First-principles data

Formula	Space group	Case	Functional	Remark	Result
Ti$_6$C$_3$S$_2$	C2/m, No. 12	(100) in-plane biaxial strain of -2%	LDA	-	density of states within about 0.4 eV of the Fermi level 0.506 states/eV per atom
PdRh3Ni4As2P2	P1	-	HSE06	-	density of states within about 0.4 eV of the Fermi level 0.254 states/eV per atom
UAuSb2	P4/nmm	+2% biaxial strain in the (001) plane	r²SCAN+SOC	-	density of states within about 0.4 eV of the Fermi level 0.741 states/eV per atom; largest spin moment on one atom 2.362 μB; largest orbital moment on one atom, in size 1.779 μB
Ta$_4$Ru$_2$NiAl$_9$	P4mm, No. 99	-	vdW-DF-C09	-	density of states within about 0.4 eV of the Fermi level 0.680 states/eV per atom
Ca$_3$Mn$_2$N$_4$	C2/m, No. 12	↑↓↑↓ spin stacking of (010) planes	SOGGA	-	density of states within about 0.4 eV of the Fermi level 0.504 states/eV per atom; largest spin moment on one atom 0.787 μB
Mn$_7$Al$_2$O$_6$	C2/m, No. 12	-	r²SCAN+rVV10	-	density of states within about 0.4 eV of the Fermi level 0.403 states/eV per atom; spin polarisation near the Fermi level 29.37 %; largest spin moment on one atom 3.860 μB
Pu2C3-type yttrium sesquicarbide	-	uniaxial strain ∥ [001]: +2.4%, transverse dimensions constant	r2SCAN	-	density of states within about 0.4 eV of the Fermi level 0.339 states/eV per atom; energy relative to the unstrained cell 5.829 meV/atom; uniaxial stress, positive in tension 5.499 GPa
MnFeSn	Pnma	-3.6% biaxial strain in the (001) plane, other dimensions held	HSE06	-	density of states within about 0.4 eV of the Fermi level 0.350 states/eV per atom; spin polarisation near the Fermi level -25.86 %; largest spin moment on one atom 3.654 μB
Ta3SnO8	P2	on the lattice of V3SnO8	r2SCAN	-	density of states within about 0.4 eV of the Fermi level 0.224 states/eV per atom
Ba$_3$Nb$_2$SnO$_9$	P$\bar{3}$m1, No. 164	-	LDA	-	density of states within about 0.4 eV of the Fermi level 0.285 states/eV per atom
AgSb$_2$Br$_{12}$	P$\bar{1}$, No. 2	(001) in-plane biaxial strain of +1.2%	r²SCAN+D3(BJ)	-	density of states within about 0.4 eV of the Fermi level 0.398 states/eV per atom; energy relative to the unstrained cell 0.632 meV/atom; mean in-plane stress, positive in tension 0.288 GPa
MnPd$_3$Ni$_{12}$	P4/mmm, No. 123	-	WC	-	density of states within about 0.4 eV of the Fermi level 1.447 states/eV per atom; spin polarisation near the Fermi level -45.44 %; largest spin moment on one atom 3.164 μB
Ge$_2$SbTe$_2$Se	Pm, No. 6	-	HSE06	-	density of states within about 0.4 eV of the Fermi level 0.186 states/eV per atom
AuZnAs	P$\bar{4}$2m, No. 111	-	PBEsol	doubtful	density of states within about 0.4 eV of the Fermi level 0.330 states/eV per atom; energy relative to the F-43m order 11.42 meV/atom
Cd$_6$SnS$_3$Se$_4$	Cm, No. 8	-	TM	-	density of states within about 0.4 eV of the Fermi level 0.063 states/eV per atom
Nb$_8$Co$_4$SnSb$_3$	Cm, No. 8	-3.6% biaxial strain parallel to (100), zero out-of-plane strain	LDA	-	density of states within about 0.4 eV of the Fermi level 0.877 states/eV per atom
Ca$_4$WSnO$_8$	P4/mmm, No. 123	-	r2SCAN	-	density of states within about 0.4 eV of the Fermi level 0.183 states/eV per atom
NbSn$_4$	I$\bar{4}$2m, No. 121	with the lattice vectors of VSn$_4$	optPBE-vdW	-	density of states within about 0.4 eV of the Fermi level 0.632 states/eV per atom
Hf$_3$SnSe$_8$	R$\bar{3}$m, No. 166	-	PBEsol	-	density of states within about 0.4 eV of the Fermi level 0.214 states/eV per atom
tantalum disulfide	Fmm2, No. 42	Cmm2 starting geometry	MN15-L	-	density of states within about 0.4 eV of the Fermi level 0.612 states/eV per atom
WPt$_2$Cd	P4/mmm, No. 123	-	HSE06	-	density of states within about 0.4 eV of the Fermi level 0.390 states/eV per atom
HfC$_{12}$	Fm$\bar{3}$m, No. 225	-	r2SCAN	-	density of states within about 0.4 eV of the Fermi level 0.366 states/eV per atom
In8Ge3	C2/m	-	PBEsol	doubtful: the k-mesh, or the interpolation on it, may be too coarse	density of states within about 0.4 eV of the Fermi level 0.423 states/eV per atom
CaY$_2$Au$_2$AgIn$_3$	Cm, No. 8	-	HSE06	-	density of states within about 0.4 eV of the Fermi level 0.375 states/eV per atom
Al6Te7Se	Pm	at 1.5 GPa	BEEF-vdW	doubtful: the average over energy may be far from the value at the Fermi level itself, and can even change the other way	density of states within about 0.4 eV of the Fermi level 0.199 states/eV per atom
Pd$_5$Ni$_4$	Immm, No. 71	without spin polarization	rMS-RPBEl	-	density of states within about 0.4 eV of the Fermi level 1.947 states/eV per atom
WCo4NiSi9	R3m	-2.4% uniaxial strain along [1-100]	HISS	-	density of states within about 0.4 eV of the Fermi level 0.232 states/eV per atom
Pu3Sn	P4mm	-	r2SCAN	-	density of states within about 0.4 eV of the Fermi level 1.673 states/eV per atom; largest spin moment on one atom 5.529 μB
Zr$_2$MnIr$_2$CuAl$_2$	Fmm2, No. 42	+2.25% biaxial strain parallel to (100), zero out-of-plane strain	r2SCAN	-	density of states within about 0.4 eV of the Fermi level 0.405 states/eV per atom; energy relative to the unstrained cell 19.32 meV/atom; mean in-plane stress, positive in tension 8.669 GPa
NbMo$_2$O$_6$	P4$_2$/mnm, No. 136	+3% biaxial strain parallel to (100), zero out-of-plane strain	r2SCAN	-	density of states within about 0.4 eV of the Fermi level 0.345 states/eV per atom; energy relative to the unstrained cell 31.53 meV/atom; mean in-plane stress, positive in tension 14.24 GPa
Sb$_6$SeS$_5$	P1, No. 1	-	LDA	-	density of states within about 0.4 eV of the Fermi level 0.134 states/eV per atom
Hf$_2$Co$_3$Ge	P6$_3$/mmc, No. 194	-	BEEF-vdW	-	density of states within about 0.4 eV of the Fermi level 0.879 states/eV per atom